crystal; symmetry; case; theory; remark; result
BeCdHgTe3; Cm; neutral Hg vacancy, 36-atom cell, from the pure elements; r²SCAN+SOC; doubtful: it includes the strain energy of another functional's geometry; defect formation energy 1.61 eV
Ce₂GeCl₂; P3̄m1, No. 164; -; rev-vdW-DF2; doubtful: the average over energy may be far from the value at the Fermi level itself, and can even change the other way; density of states within about 0.4 eV of the Fermi level 2.878 states/eV per atom